cadmium-doped γ-InSe, R3m, with Cd substituting for 6.25% of the In atoms (1.1×10²¹ /cm³), layered bulk, q = 0 dopants in a periodic supercell, site adjacent to 3 Se and 1 In on the −z side of its layer, cell fixed at the host r2SCAN+rVV10 lattice, dopant site 3m, spin-orbit coupling not included | LAK on r²SCAN+rVV10 geometries (remark: the same calculation in HSE06 missed its lab check; another form is close in energy, and other methods may prefer it) | theoretical doping-induced band gap change between the host-like band edges -0.066 eV
ZnTe (F-43m) with As on 6.25% of the Te sites (1.1×10²¹ cm⁻³), periodic array of neutral dopants, at the undoped r2SCAN+rVV10 lattice, no spin-orbit coupling | LAK on r²SCAN geometries (remark: the same calculation in HSE06 missed its lab check) | theoretical doping-induced band gap change between the host-like band edges -0.100 eV
ZnTe (space group F-43m) doped with P to 1.1×10²¹ cm⁻³ (6.25% substitution of Te), non-SOC calculation, ordered array of charge-neutral dopants, undoped r2SCAN+rVV10 cell parameters | HSE06 on r²SCAN geometries (remark: this method missed its lab check) | theoretical doping-induced band gap change between the host-like band edges -0.089 eV
tin-doped InAlP$_2$ (P-4m2) containing 3.4×10²⁰ cm⁻³ of substitutional Sn_In (3.12% of that sublattice), periodically doped ordered alloy, neutral impurities, r2SCAN cell parameters from before doping, excluding SOC | DFT (r2SCAN) (remark: not checked against measurements; its carriers are neither clearly free nor bound) | theoretical doping-induced band gap change between the host-like band edges -0.024 eV
BP (F-43m) with Sn on 1.56% of the B sites (6.7×10²⁰ cm⁻³), periodic array of neutral dopants, at the undoped r2SCAN lattice, no spin-orbit coupling | TASK on r²SCAN geometries (remark: the same calculation in HSE06 missed its lab check) | theoretical doping-induced band gap change between the host-like band edges -0.084 eV
2H-MoTe$_2$ (P63/mmc) with a substitutional Br_Te density of 2.6×10²⁰ cm⁻³ (1% of the Te sublattice), bulk, supercell with neutral dopants, fixed undoped r2SCAN+rVV10 lattice, Wyckoff site symmetry m, spin-orbit coupling omitted | TASK on r²SCAN+rVV10 geometries (remark: not checked against measurements; another form is close in energy, and other methods may prefer it; other states lie between the host-like edges) | theoretical doping-induced band gap change between the host-like band edges 0.002 eV
Si3Ge (P-4m2) with Bi on 3.12% of the Ge sites (3.8×10²⁰ cm⁻³), ordered alloy, periodic array of neutral dopants, at the undoped r2SCAN lattice, no spin-orbit coupling | LAK on r²SCAN geometries (remark: the same calculation in HSE06 missed its lab check) | theoretical doping-induced band gap change between the host-like band edges -0.137 eV
AlAs (space group F-43m) doped with C to 1.4×10²¹ cm⁻³ (6.25% substitution of As), regularly spaced neutral dopants, constrained to the pristine r2SCAN cell, no SO coupling | LAK on r²SCAN geometries (remark: the same calculation in HSE06 missed its lab check) | theoretical doping-induced band gap change between the host-like band edges -0.084 eV